{"formula": "RhCl3···(CH3)3CNH2 reactant complex on the gas-phase protonolysis pathway to Rh((CH3)3CNH)Cl2 + HCl", "case": "spin-zero state", "xc": "ωB97X-D3(BJ)", "Rh-C distance (additional bond between the two reactants) [Å]": 2.73, "Rh-C Mayer bond order (additional bond between the two reactants)": 0.14, "total Hirshfeld charge on the first reactant's atoms [e]": -0.43}
{"formula": "product complex of the gas-phase protolysis Rh(cod)Cp + HBr → Rh(cod)Br + CpH", "case": "singlet; cod: 1,5-cyclooctadiene", "xc": "ωB97X-D3(BJ)", "Rh-C distance (bond that the reaction breaks) [Å]": 2.15, "Rh-C Mayer bond order (bond that the reaction breaks)": 2.38, "H-Br distance (bond that the reaction breaks) [Å]": 2.61, "H-Br Mayer bond order (bond that the reaction breaks)": 0.00, "Rh-Br distance (bond that the reaction forms) [Å]": 2.58, "Rh-Br Mayer bond order (bond that the reaction forms)": 0.76}